optB88-vdW//rev-vdW-DF2 run on CCCHCHCO* → CCHCHCC* + O* on Rh(100) (remark: not checked against measurements) finished: energy change of the surface reaction, each species adsorbed on its own = 0.45 eV
optB88-vdW//rev-vdW-DF2 run on the reaction C2H5* → C2H4* + H* on Al-terminated NiAl(100) (remark: not checked against measurements) finished: energy change of the surface reaction, each species adsorbed on its own = -0.44 eV
rev-vdW-DF2//r2SCAN+rVV10 run on (100) surface of Si₀.₅Ge₀.₅ in the 2×1 reconstruction with one F at each end of every dimer, etch step (*Si)SiF3 + *Ge-F → *Si-*Ge + SiF4(g), where the two that stay were already bonded before the step (SiF4 leaving, with a neighbour's F; once the site has reacted with 2 F2), Si site with initial bond lengths Si–F 1.56, 1.58, 1.60 Å and Si–Si 2.33 Å, 2.33 Å bond cleaved, 1.22 nm² cell (remark: r2SCAN+rVV10 missed its lab check on desorption; may include the relief of strain in an etched pit; one random arrangement of the alloy) finished: reaction energy for infinitely separated products = -0.32 eV
optB88-vdW//rev-vdW-DF2 run on ligand dissociation step Al(N(CH₃)₂)F_ads → AlF_ads + N(CH₃)₂_ads on the Al-terminated Ni₂Al₃(10-11) slab (remark: this method puts whole depositions too far uphill) finished: energy change of the surface reaction, each species adsorbed on its own = -0.19 eV
r2SCAN+rVV10//rev-vdW-DF2 run on H transfer from adsorbed cyclo[CH₂CH₂CH₂CHCH₂CH₂CHCH] to the Ir(100) surface to form adsorbed cod, cod: 1,5-cyclooctadiene (remark: not checked against measurements) finished: energy change of the surface reaction, each species adsorbed on its own = -0.64 eV
rev-vdW-DF2 run on reaction Al(CH3CH(CH2)CH3)2(Me-amd)* → Al(CH3CH(CH2)CH3)2* + Me-amd* on Al/Cu-terminated η2-CuAl(001) (axes b < c < a), Me-amd: N,N'-dimethylacetamidinate (remark: this method puts whole depositions too far uphill) finished: energy change of the surface reaction, each species adsorbed on its own = -0.28 eV
RPBE//r2SCAN+rVV10 run on (2×1) Si(100) with I on every dimer atom, one each, etch step (*Si)2(*SiI)SiI + I(g) → Si-I-Si, with the radical bridging the two atoms whose bond has parted (I• breaking the Si-Si back bond), 1.18 nm² surface cell (remark: not checked against measurements; includes the strain of a crowded layer; other bonds change too; the product isn't quite the equation's; without the halogen atom's spin-orbit coupling) finished: best-site reaction energy, ΔE_r, with the separated reactants as the zero of energy = 1.68 eV
optB88-vdW//rev-vdW-DF2 run on Langmuir–Hinshelwood step HCl* + O* → OH* + Cl* on Al/Ru-terminated RuAl(110) (remark: not checked against measurements) finished: energy change of the surface reaction, each species adsorbed on its own = -1.02 eV
rev-vdW-DF2 run on PF₂* → PF* + F* on Pt(111) (remark: not checked against measurements) finished: energy change of the surface reaction, each species adsorbed on its own = 0.95 eV
RPBE//rev-vdW-DF2 run on reaction Ru(CH2C(CH)CH2)(CO)3* → Ru(CO)3* + CH2C(CH)CH2* on Ru(0001) precovered with 12.6 O per nm², surface cell area 1.59 nm² (remark: this method puts whole depositions too far uphill) finished: energy change of the surface reaction, each species adsorbed on its own = -0.96 eV